First-principles data

r2SCAN+rVV10 gives monoclinic In2Te3Se2 (Cm) a compression modulus of 22 GPa.
r2SCAN+rVV10 predicts that orthorhombic YTe2 (Immm) has a compression modulus of 52 GPa.
r2SCAN+U gives monoclinic RhVO4 (rhodium vanadate) (C2/m) a compression modulus of 179 GPa.
r2SCAN+rVV10 gives monoclinic HgKCsGeTe4 (C2/c) a compression modulus of 17 GPa.
r2SCAN meta-GGA predicts that monoclinic CaMg2C3O9 (Cc) has a compression modulus of 79 GPa.
r2SCAN+rVV10 gives In3Ta2O6 (C2/m) a compression modulus of 87 GPa.
r2SCAN+U predicts that monoclinic Pt2Fe2O7 (P2_1/c) has a compression modulus of 215 GPa.
r2SCAN meta-GGA predicts that cubic Ir2MgSe4 (Fd-3m) has a compression modulus of 96 GPa.
r2SCAN meta-GGA predicts that orthorhombic Cr5C4N (Amm2) has a compression modulus of 369 GPa.
r2SCAN+U predicts that monoclinic BaCoS2O8 (C2/m) has a compression modulus of 54 GPa.
r2SCAN meta-GGA predicts that monoclinic HgCu2SiTeS3 (Cm) has a compression modulus of 69 GPa.
r2SCAN+rVV10 predicts that monoclinic AuAgO3 (C2) has a compression modulus of 107 GPa.